We ran ωB97M-V//ωB97X-D3(BJ) on the gas-phase dissociation InCl2(OtBu)⁻ → InCl(OtBu) + Cl⁻ (remark: not checked against measurements) and found that its dissociation energy at 0 K is 2.25 eV.
When bis(tert-butylimido)bis(dimethylamido)molybdenum adsorbed on a full inhibitor layer of butylphosphonic acid (bound by BuPO3H2 → PC4H10O3* + ½ H2; 5.6 per nm²) on TiN (100), bare (1.78 nm² surface unit cell, gas-phase pressure of 10 Pa) is calculated with transition-state theory on r²SCAN+rVV10 (remark: not checked against measurements; its electronic state is in doubt; with estimated vibrations), the log10 of the equilibrium fractional coverage by the intact molecule, ignoring reactions (250 °C) is -11.0.
When SiF3(OSiH3) + H2O2 → SiF3(OOH) + SiH3(OH) (in water) (in pure water, 1 M undissociated molecules, continuum solvation only) is calculated with ωB97M-V/C-PCM//B3LYP-D4 (remark: checked against only a few measurements), the Gibbs energy of reaction at 25 °C is 42.5 kJ/mol.
When the removal of one surface atom as CuBr(g) on initially clean Cu(111) after adsorption of 18.2 Br atoms per nm² (0.66 nm^2 surface supercell) is calculated with r²SCAN+rVV10 (remark: not checked against measurements; a rebuilt layer, which a real surface needn't reach; an upper bound), the removal energy (at the easiest site found, with any ligands taken from the surface) is 2.37 eV.
We ran r2SCAN on interstitial hydrogen near the interface between HfO2 and Si(001) (0.9 Å into the Si from interface 1, the upper (001) face of Si against HfO2, bonded to 1 O at charge +1, bonded to 1 Si at charge -1) (remark: one site in one model; its depth differs with its charge; the same calculation in HSE06 missed its lab check) and found that its transition level above valence band of Si (+1/-1) is 0.39 eV.
When a free-standing ZrO2 slab (parent phase: polar orthorhombic Pca21, orientation: (100), cation layers: 6) (polar c axis, +3% in-plane biaxial strain, unpassivated) is calculated with r²SCAN+rVV10 (remark: not checked against measurements; it may have no barrier to the lower form; only metastable), the polar displacement in the film's middle as a share of the bulk's (along the bulk's direction) is 71 %, the polar displacement of the cations relative to the anions in the film's middle (in-plane magnitude) is 0.194 Å and the polar displacement of the cations relative to the anions in the film's middle (out-of-plane magnitude) is 0.003 Å.
We ran B2GP-PLYP-D3(BJ)//ωB97X-D3(BJ) on the gas-phase dissociation IrMe(CO)3 → Ir(CO)3 + CH3 (remark: not checked against measurements) and found that its bond dissociation energy at 0 K is 2.83 eV.
We ran rev-vdW-DF2 on the reaction AlH2(Cp)* → AlH2* + (Cp)* on Al-terminated Al3Ti(110) (remark: the saddle is mainly another motion than the bond's breaking) and found that its Al-C distance in the transition state (breaking bond) is 2.19 Å, its magnitude of the transition state's imaginary frequency (rigid slab) is 48 cm-1, its net Bader charge on the adsorbate in the transition state is -0.95 e and its zero-point correction to the forward barrier is -0.04 eV.
We ran r2SCAN on Te solute atom at an N lattice site near the I2 SF on (0001) of AlN (P63mc, hexagonal) (q = +1) and found that its Bader charge of Te (on the site nearest the fault plane) is -1.60 e, its distance from Te to its nearest atom (on the site nearest the fault plane) is 2.395 Å, its Bader charge of Te (far from the fault) is -1.61 e and its distance from Te to its nearest atom (far from the fault) is 2.399 Å.
When a Mg-for-C substitution in 4H-SiC (P63mc, hexagonal) (4H, Mg_C(k), q = +2, 2 unpaired spins, relaxed off-center, no phonon–carrier scattering, n_def = 1×10²⁰ cm⁻³) is calculated with HSE06 (partly with r²SCAN force constants) + T-matrix and Boltzmann transport (remark: the same calculation in r2SCAN missed its lab check on dopants that give free carriers; leaves out scattering by the defect's spin or reorientation; from a small supercell, whose images affect the defect strongly), the mean phonon-defect scattering rate from the mass change alone (2 THz) is 0.014 ns⁻¹, the mean phonon-defect scattering rate from the mass change alone (3 THz) is 0.074 ns⁻¹, the mean phonon-defect scattering rate from the mass change alone (4 THz) is 0.25 ns⁻¹, the mean phonon-defect scattering rate from the mass change alone (6 THz) is 1.8 ns⁻¹, the mean phonon-defect scattering rate from the mass change alone (8 THz) is 8.9 ns⁻¹ and the mean phonon-defect scattering rate from the mass change alone (12 THz) is 8.1 ns⁻¹.
We ran LC-ωPBE-D3(BJ)/SMD//B3LYP-D4 on hydrolysis of the Sn–O bond in the SnO2 cluster model Sn(OH)3-OSn(OH)3 by H2O in aqueous solution (no further explicit waters, etchant at 1 mol/L, hydrolysis) (remark: this method missed its lab check; the metal has fewer neighbors than in many solids, so may react far more easily than its film; the metal may hold too few waters; ωB97M-V's barriers on metals are below measured ones; forms with a further bridge, which can be much lower, were left out) and found that its Gibbs energy barrier at 25 °C (largest rise from the reactants or any minimum reached first) is 37.2 kJ/mol and its log10 of the Eyring rate per bond in s⁻¹ (25 °C, in pure water) is 6.3.
When an In atom (with a share of the trapped electrons; neighbours O at 2.15, 2.27 and 2.28 Å; nearest metal In at 3.06 Å; 2.64 Å from the defect) at interstitial H (charge -1; as a hydroxyl; nearest metals Ga at 2.3 Å, Zn at 2.4 Å, In at 2.6 Å, Zn at 2.9 Å and In at 3.0 Å) in reduced-density amorphous InGaZnO4 (ρ = 4.75 g cm⁻³) is calculated with LAK on r²SCAN geometries (remark: such values missed their lab check, which had only other elements; a learned potential made the glass; metals trap two of the electrons, and in HSE06 such forms are almost never as stable as charge +1), the quadrupole coupling C_Q of ¹¹⁵In is -292 MHz and the field-gradient asymmetry η is 0.34.
When the reaction Si-O + H2S → Si-SH + H-O of one molecule with one Si-O bond in non-crystalline SiO2 (lowest located in a site search for this bond type) is calculated with PBE0-D3(BJ) on r²SCAN+rVV10 geometries (remark: the same calculation in r2SCAN+rVV10 missed its lab check on reaction energies; a learned potential made the glass), the reaction energy (from the free gas and the empty glass, negative if favourable) is -0.14 eV.
We ran TASK on r²SCAN geometries on SiGe (F-43m) with Bi on 6.25% of the Ge sites (1.5×10²¹ cm⁻³) (ordered alloy, periodic array of neutral dopants, at the undoped r2SCAN lattice, no spin-orbit coupling) (remark: not checked against measurements) and found that its dopant scattering potential for electrons (rms matrix element times cell volume, between states 1.13 Å⁻¹ apart and 0.07 eV from the band edge) is 140 eV Å³.
We ran transition-state theory on HSE06-D3(BJ)//r²SCAN+rVV10 on the reaction Mo(CO)6 → Mo(CO)5* + CO at a full inhibitor layer of butylamine (bound by BuNH2 + OH* → C4H10N* + H2O; 3.6 per nm²) on amorphous Al2O3 with 7.2 OH/nm² (1.11 nm² surface unit cell, gas-phase pressure of 10 Pa) (remark: not checked against measurements; an unconfirmed saddle; one patch of a glass that a learned potential made; the separated products may be too high; the slab has a lower form; with estimated vibrations) and found that its log10 of the net rate per site in s⁻¹, ignoring competing reactions (150 °C) is -12.0, its log10 of the net rate per site in s⁻¹, ignoring competing reactions (250 °C) is -10.0 and its log10 of the net rate per site in s⁻¹, ignoring competing reactions (350 °C) is -8.5.
When an adlayer of CoCp on Si-terminated CoSi2(111) (cell cross-section 1.12 nm^2) is calculated with rev-vdW-DF2 (remark: not checked against measurements), the mean formation energy per adsorbate (0.9 per nm², against Co(s), CH4(g) and H2(g)) is 4.06 eV, the mean formation energy per adsorbate (1.8 per nm², against Co(s), CH4(g) and H2(g)) is 4.21 eV, the mean formation energy per adsorbate (2.7 per nm², against Co(s), CH4(g) and H2(g)) is 4.32 eV and the mean formation energy per adsorbate (3.6 per nm², against Co(s), CH4(g) and H2(g)) is 4.96 eV.